Computed values

Compound  Space group  System  Theory  Remark  Result
CO adsorbed on Ni-terminated δ-Ni2Si(100) (axes b < a < c)  -  -  detailed balance with unit sticking on r2SCAN+rVV10//rev-vdW-DF2  the same calculation in rev-vdW-DF2 missed its lab check on binding energies  log10(k_des/s⁻¹) at 200 °C -5.1; log10(k_des/s⁻¹) at 300 °C -1.6; log10(k_des/s⁻¹) at 400 °C 0.9
an isolated pair of neutral Co and Ge atoms  -  lowest electronic state found, relative to the separate atoms  scalar-relativistic LDA  not checked against measurements  interaction energy ΔE_int at 0.25 Å 8987.6 eV; interaction energy ΔE_int at 0.3 Å 5853.3 eV; interaction energy ΔE_int at 0.35 Å 3997.0 eV; interaction energy ΔE_int at 0.4 Å 2687.3 eV; interaction energy ΔE_int at 0.45 Å 1858.2 eV; interaction energy ΔE_int at 0.5 Å 1326.8 eV
free-standing (100) slab of nonpolar orthorhombic (Pbcn) HfO₂ with 6 cation layers  -  indexed with a = 4.9 Å, b = 5.7 Å, c = 5.2 Å, 1 × (O → NH) per 30 Å² on each surface  r2SCAN on r2SCAN+rVV10 geometries  not checked against measurements; sensitive to the arrangement of H  abs. face-to-face vacuum-level offset 0.00 eV
CaPtAl  #62  crystal structure from r2SCAN, cell edges b, a, c in order of increasing length  LAK  -  specific Sharvin conductance, (001) plane 0.290 ×10¹⁵ S/m²; specific Sharvin conductance, (100) plane 0.415 ×10¹⁵ S/m²; specific Sharvin conductance, (010) plane 0.611 ×10¹⁵ S/m²; specific Sharvin conductance, (110) plane 0.587 ×10¹⁵ S/m²; specific Sharvin conductance, (101) plane 0.370 ×10¹⁵ S/m²; specific Sharvin conductance, (011) plane 0.553 ×10¹⁵ S/m²
isolated neutral Ne–Xe diatomic system  -  lowest state identified, atoms colliding head-on, vs. initial relative kinetic energy  scalar-relativistic LDA  the same calculation in r2SCAN missed its lab check on noble gases' repulsion below 80 eV  closest-approach distance at 1000 eV 0.507 Å; closest-approach distance at 3000 eV 0.337 Å
H₂O₂ on OH/H-terminated Si(100)-(2×1), one of each per dimer, with the OH groups all on one side of the dimer row  -  undissociated, 0.85 molecules/nm²  r2SCAN+rVV10  at best metastable, as a reacted form is lower in r2SCAN+rVV10  shortest H-bond donated by the adsorbate (O–H···O, H···acceptor distance) 1.69 Å; largest-magnitude change in O-H bond length on adsorption (signed) 0.024 Å; largest O-O bond length change upon adsorption 0.003 Å
clean Ru(0001)  -  MoCl5 adsorbed on a full inhibitor layer of butanethiol (bound by BuSH → C4H9S* + ½ H2; 5.7 per nm²), supercell area of 1.57 nm²  transition-state theory on optB88-vdW//r2SCAN+rVV10  not checked against measurements; each molecule is taken to wait as the bound ion; the adsorbed precursor is ionized, so this holds only at about one per cell; with estimated vibrations  Arrhenius activation energy of molecular desorption at 400 °C 1.40 eV; log10 of the rate constant for non-dissociative desorption in s⁻¹ at 250 °C 3.4; log10 of the rate constant for non-dissociative desorption in s⁻¹ at 400 °C 6.4; log10 of the rate constant for non-dissociative desorption in s⁻¹ at 550 °C 8.3
indium zinc oxide (amorphous, 1 In per 1 Zn)  -  O atom (bonded to 2 In and 2 Zn; 2.83 Å from the defect) at an O vacancy holding two H (charge +2; as one H on metal and a hydroxyl; the missing O was bonded to 2 In and 1 Zn; nearest metals Zn at 1.9 Å, In at 2.0 Å, In at 2.3 Å, In at 3.2 Å and In at 3.4 Å)  HSE06 on r2SCAN geometries  such values missed their lab check; a learned potential made the glass  ¹⁷O quadrupole coupling C_Q (eQV_zz/h) 3.13 MHz
amorphous Al₂O₃ surface bearing 7.2 OH groups per nm²  -  W(CO)6 adsorbed, supercell area of 1.11 nm²  transition-state theory on ωB97M-V//r2SCAN+rVV10  not checked against measurements; includes a surface proton's move; one patch of a glass that a learned potential made; the slab has a lower form  Arrhenius activation energy of molecular desorption at 250 °C 0.74 eV; log10 of the rate constant for non-dissociative desorption in s⁻¹ at 150 °C 8.4; log10 of the rate constant for non-dissociative desorption in s⁻¹ at 250 °C 10.2; log10 of the rate constant for non-dissociative desorption in s⁻¹ at 350 °C 11.3; log10 of the rate constant for non-dissociative desorption in s⁻¹ at 450 °C 12.1
Si₃₀C₁₀O₅₅H₃₀ supercell representing OSG (SiCOH) with 1 terminal methyl per 3 Si  -  one HCl molecule, lowest-energy solute site in one amorphous cell, centred 2.93 Å from the nearest atom of the solute-free host, minimum solute–host separation r(H–O) = 1.93 Å  PBE0-D3(BJ) on r2SCAN+rVV10 geometries  not checked against measurements; the glass is a bond-switching model  incorporation energy relative to the isolated gas species (negative if bound) -0.44 eV
interstitial oxygen in low-density amorphous InGaZnO₄ (5.53 g/cm³)  -  charge 0, as a peroxide ion, with O bonded to Zn at 2.09 Å, In at 2.12 Å, and O bonded to Zn at 2.14 Å, In at 2.15 Å  DFT-r2SCAN  a learned potential made the glass  interatomic distance in the O–O bond 1.505 Å; highest harmonic wavenumber of the defect with the host atoms frozen 857 cm⁻¹; average Bader charge of those O atoms -0.69 e
Pt(MeCp)Me3 adsorbed on bare bixbyite Y2O3(111)  -  coverage 0.52 per nm², intact  r2SCAN+rVV10  not checked against measurements; partly dissociated, with a bond stretched by over 18%  adsorption energy (negative if bound) -1.48 eV
SiMe3Cl adsorbed on amorphous SiO2 with 2.1 OSiMe3 and 2.1 OH per nm²  -  undissociated, 0.69 molecules/nm²  r2SCAN+rVV10  one small patch, and a learned potential made the glass  net QTAIM charge of the adsorbate 0.02 e; vacuum energy level shift on adsorption 0.01 eV
a free-standing (101) film of 12 cation layers cut from polar orthorhombic (Pca21) Hf0.5Zr0.5O2  -  polar axis c, Hf and Zr in alternate planes, with 1 × (OH⁻ added on the positive face and H⁺ added on the negative face) per 37 Å² cell  r2SCAN+rVV10  not checked against measurements  mean nearest-neighbor cation–anion distance in cation layer 1 from the polarization's positive face 2.075 Å; mean nearest-neighbor cation–anion distance in cation layer 2 from the polarization's positive face 2.169 Å; mean nearest-neighbor cation–anion distance in cation layer 3 from the polarization's positive face 2.152 Å; mean nearest-neighbor cation–anion distance in cation layer 4 from the polarization's positive face 2.142 Å; mean nearest-neighbor cation–anion distance in cation layer 5 from the polarization's positive face 2.141 Å; mean nearest-neighbor cation–anion distance in cation layer 6 from the polarization's positive face 2.140 Å
transition state of the gas-phase ligand exchange Zn(CH3)2 + SiH3N(CH3)2 → Zn(N(CH3)2)(CH3) + SiH3CH3  -  singlet reaction channel  ωB97X-D3(BJ)  -  Zn-C distance (breaking bond) 2.19 Å; Zn-C Mayer bond order (breaking bond) 0.46; Si-N distance (breaking bond) 1.89 Å; Si-N Mayer bond order (breaking bond) 0.69; Zn-N distance (forming bond) 2.02 Å; Mayer bond order between the bond-forming Zn and N atoms 0.44
the sixth transition state in the aqueous cleavage of the Si-N bond of Si(NHSiH3)F2-NHSiH3 (a cluster model of silicon nitride) by water (helped by H3PO4)  -  3 further explicit waters, etchant at 1 mol/L, associative path; at this point: Si-O breaks and 3 H transfers  ωB97M-V/SMD//B3LYP-D4  -  bond order (Wiberg) of the Si–N linkage to the departing fragment 0.50; IAO net charge q(Si) of the central atom 1.92 e; leaving-nitrogen IAO charge -0.93 e
Cl adatom overlayer on Mo(111)  -  A = 1.2 nm²  r2SCAN+rVV10//rev-vdW-DF2  -  average formation energy per adsorbate at a coverage of 0.8 nm⁻², relative to gas-phase Cl₂ -3.29 eV; average formation energy per adsorbate at a coverage of 3.3 nm⁻², relative to gas-phase Cl₂ -3.40 eV; average formation energy per adsorbate at a coverage of 5.8 nm⁻², relative to gas-phase Cl₂ -3.42 eV; average formation energy per adsorbate at a coverage of 6.7 nm⁻², relative to gas-phase Cl₂ -3.34 eV; average formation energy per adsorbate at a coverage of 7.5 nm⁻², relative to gas-phase Cl₂ -3.21 eV; average formation energy per adsorbate at a coverage of 9.2 nm⁻², relative to gas-phase Cl₂ -2.92 eV
indium gallium oxide (amorphous, 1 In per 2 Ga)  -  O atom (bonded to 1 In and 2 Ga; to 2 In and 1 Ga without the defect; 2.06 Å from the defect) at an O vacancy (charge 0; the missing O was bonded to 2 In and 2 Ga; nearest metals Ga at 1.8 Å, In at 1.8 Å, Ga at 2.2 Å, In at 2.8 Å and Ga at 3.5 Å)  DFT-r2SCAN  not checked against measurements; a learned potential made the glass; includes a lasting rearrangement of the glass; with the core hole its sign may differ  initial-state oxygen 1s core-electron binding energy minus its mean value in the film without defects 0.07 eV; initial-state chemical shift of the O 1s XPS binding energy from the same atom's defect-free value 0.41 eV
one W atom on free-standing monolayer 1H-WS2 with a vacancy of one W and three of its S neighbours (cut from the upper face)  -  -  HSE06+rVV10 on r2SCAN+rVV10 geometries  the same calculation in r2SCAN+rVV10 missed its lab check; the top is a crossing of two electronic states  transition-state energy for penetration relative to the free atom -8.55 eV; energy at the through-sheet saddle point with respect to an adatom on the defect-free sheet -7.20 eV
Ni adatoms on a Ni(111) slab  -  A = 0.85 nm²  RPBE//rev-vdW-DF2  not checked against measurements; lies above a mixture of thinner and denser layers in rev-vdW-DF2  mean energy of formation per adsorbate from Ni(s) at 4.7 per nm² 0.66 eV; mean energy of formation per adsorbate from Ni(s) at 7.1 per nm² 0.53 eV; mean energy of formation per adsorbate from Ni(s) at 9.4 per nm² 0.38 eV; mean energy of formation per adsorbate from Ni(s) at 11.8 per nm² 0.32 eV; mean energy of formation per adsorbate from Ni(s) at 14.2 per nm² 0.21 eV; mean energy of formation per adsorbate from Ni(s) at 16.5 per nm² 0.13 eV
an isolated pair of neutral Ca and Ru atoms  -  lowest electronic state found, head-on collision, by centre-of-mass energy  scalar-relativistic LDA  not checked against measurements  closest-approach distance at 1000 eV 0.575 Å; closest-approach distance at 3000 eV 0.3947 Å
H/Ge(110) surface, H-covered everywhere but the reaction site  -  reaction Si4H10(g) → Si2H5* + Si2H5* (dissociative adsorption) at two bonded surface atoms (bare Ge and bare Ge), surface supercell of 1.36 nm²  RPBE//r2SCAN+rVV10  not checked against measurements  pre-reaction adsorption energy, negative when bound 0.40 eV; reaction energy from separated reactants to product -0.45 eV
BaMg₂Si₂  #139  geometry optimized at the r²SCAN level  r2SCAN+SOC + Boltzmann transport with a constant mean free path  not checked against measurements  transverse orbital magnetoresistance Δρ/ρ at Bλ = 100 T nm (averaged over three axes) 3.2 %; transverse orbital magnetoresistance Δρ/ρ at Bλ = 1000 T nm (averaged over three axes) 120 %; longitudinal Lorentz-force magnetoresistance Δρ/ρ0 (three-axis mean, B × mean free path = 100 T nm) 1.1 %; longitudinal Lorentz-force magnetoresistance Δρ/ρ0 (three-axis mean, B × mean free path = 1000 T nm) 13 %
Ca3Tl5  Cmcm  r2SCAN structure, axes b < a < c  DFT-HSE06  -  average Fermi velocity 6.61 ×10⁵ m/s
gas-phase dissociation HfCpBr⁻ → HfBr⁻ + Cp  -  -  ωB97M-V//ωB97X-D3(BJ)  not checked against measurements  dissociation energy D_0 4.79 eV
SiH₂I₂ adsorbate on 4H-SiC(0001) with a complete Si–OH termination layer  -  undissociated, 1.02 molecules/nm²  r2SCAN+rVV10  an idealized termination  d_min(I_ads···H_surf), nonbonded 3.08 Å; largest-magnitude change in I-Si bond length on adsorption (signed) 0.003 Å; largest-magnitude change in Si-H bond length on adsorption (signed) 0.001 Å
interstitial O in amorphous In-Ga-Zn oxide (In:Ga:Zn = 10:1:1)  -  at a site where it rests at charge 0 as a peroxide ion, with O bonded to Ga at 1.86 Å, In at 2.40 Å, and O bonded to Zn at 2.19 Å, In at 2.20 Å, In at 2.22 Å  HSE06 (relaxed in HSE06)  a learned potential made the glass; not checked against measurements, and a related check on crystals missed; one site in one model  transition level ε(0/−1) measured down from the CBM 1.09 eV; transition level ε(−1/−2) measured down from the CBM 0.79 eV; transition level ε(0/−2) measured from the VBM 1.38 eV; transition level ε(0/−1) measured from the VBM 1.23 eV; transition level ε(−1/−2) measured from the VBM 1.53 eV
B on the Si site at the (114)[1-10] symmetric tilt grain boundary in C11b WSi₂  -  A = 0.82 nm² per solute  DFT-PBEsol  not checked against measurements  Rice-Wang change in cleavage work per impurity atom (negative when embrittling), impurity at its minimum-energy site on either cleaved surface 0.29 eV
rock-salt TiC  #225  Cu_Ti center  RPBE  not checked against measurements  isotropic elastic dipole (positive for lattice expansion) -0.6 eV
zinc-blende SiGe  -  N_Si center, chemically ordered alloy, total spin moment of 0 μ_B in the +1 charge state and 1 μ_B in the 0 charge state  HISS  this method missed its lab check  transition level ε(+1/0) measured from the VBM 0.79 eV; transition level ε(+1/0) measured down from the CBM 0.56 eV
one Cu atom on free-standing monolayer InSe with one Se vacancy in the upper face  -  where it lands from above, in a periodic sheet of 63 atoms  r2SCAN+rVV10  -  ε_HOMO relative to E_vac on the atom's side -5.31 eV; lowest unoccupied molecular orbital (LUMO) energy with respect to the vacuum on the atom's side of the sheet -4.84 eV
TiI₄/TiN(100), clean surface  -  undissociated, 0.86 molecules/nm²  rev-vdW-DF2  the same calculation in r2SCAN+rVV10 missed its lab check; the program warned about an electronic state  adsorption energy (negative if bound) -3.87 eV